FeRh2In (Fm-3m)
functional: DFT-r2SCAN
electronic DOS in a window of about ±0.2 eV centered on the Fermi energy: 0.911 states/eV per atom
⟨vF⟩: 2.081 10⁵ m/s
spin polarisation in the vicinity of the Fermi level: -62.21 %
maximum site-projected spin moment: 3.499 μB

SrMnNiAs2 (I-4m2), (100) surface, 4.0 Å film
functional: DFT-r2SCAN
E_vac − E_VBM: 4.55 eV

BaMo3Se3 (P63/m)
functional: DFT-HSE06
theoretical band gap: 0.00 eV

Sb4SeTe5, sheet
functional: AM05
CBM depth below vacuum: 4.23 eV

MgTi5 (P-6m2, #187), neutral titanium vacancy defect (site 2 of 3), Ti-rich case, periodic cell with 24 atoms
functional: r²SCAN+rVV10
remark: doubtful: it includes the strain energy of another functional's geometry
formation energy: 2.66 eV

tetragonal yttrium oxide chloride, (100) surface, t_film = 3.9 Å
functional: HSE06@PBE
E_vac − E_VBM: 8.42 eV

Sn3Mg2Se2Te3 (Immm, #71)
functional: PET-MAD-S 1.6 (machine-learned potential)
highest Γ-point phonon frequency of the simulation cell: 220.2 cm^-1

SrHfCu4Al2 (P-6m2, #187), neutral strontium vacancy defect, 32-atom cell, chemical potentials of the pure elements
functional: DFT-PBEsol
formation energy: 2.91 eV

B20 iron monosilicide, iridium-on-silicon substitution, dopant: Ir, 12.5%
functional: DFT-PBEsol
remark: doubtful: the moment doesn't fit the electron count, so bands are partly filled on this k-mesh
M_tot per cell: 7.567 μB
maximum site-projected spin moment: 1.538 μB

MgZnV2O6 (Amm2, #38)
functional: DFT-PBEsol
longitudinal acoustic velocity (polycrystalline average): 6.951 km/s
transverse wave speed cT in a polycrystalline solid: 3.037 km/s
Debye temperature derived from elastic moduli: 424.9 K

Cd4MnS4Se (I-4), (100) surface, 13.8 Å film
functional: HISS
theoretical band gap: 2.09 eV

Sr2Au6Ge3 (P31m, #157), neutral gold vacancy defect (10-fold site), 33-atom cell, chemical potentials of the pure elements
functional: PET-OMAD-S (machine-learned potential)
remark: doubtful: a label or description may not fit the structure that was computed
formation energy: 0.76 eV

eulytine (bismuth orthosilicate), gold-on-bismuth substitution, site fraction 1/8
functional: DFT-HSE06
substitutional energy: 5.34 eV

Sc4S3 (Cmmm)
functional: DFT-r2SCAN
electronic DOS in a window of about ±0.4 eV centered on the Fermi energy: 0.534 states/eV per atom

Cd2Hg3S3Se2 (Imm2, #44), (010) surface, t_film = 4.2 Å
functional: SOGGA
CBM depth below vacuum: 4.09 eV

Ba2Mg3Pt2 (C2/m, #12), (110) surface, t_film = 4.0 Å
functional: BEEF-vdW
WF: 2.49 eV